Calculated properties

1. Hf₄MnFe₃ [P4/mmm, No. 123]: optPBE-vdW net spin moment 0.03 μB per atom
2. SrAg₂GeS₃Se [P2₁, No. 4]: PBEsol (remark: doubtful: the gap is so narrow that the bands may be inverted) electron effective mass m* 0.24 m_e
3. WTi₂Al₃ [Amm2, No. 38]: PET-OMat-S (machine-learned potential) G_VRH 53.54 GPa, Young's modulus E in the Hill approximation 141.8 GPa, polycrystalline Poisson's ratio ν (Hill average) 0.324, polycrystalline P-wave velocity 5.713 km/s, aggregate shear-wave velocity V_S 2.917 km/s, elastic Debye temperature θ_D 387.3 K
4. AuHSe [P-1, No. 2]: r²SCAN+D3(BJ) minimum optical phonon frequency ω_min at the Γ point (imaginary modes negative) 85.75 1/cm